Simulation summary

r2SCAN+U predicts that rhombohedral Cr1 F6 Ga1 in R-3, no. 148 has a shear modulus of 48.2 GPa, a Young's modulus of 105 GPa, a Poisson ratio of 0.09, a density of 4.21 g/cm³, a hydrostatic bulk modulus of 36.6 GPa and a universal anisotropy index of 2.8.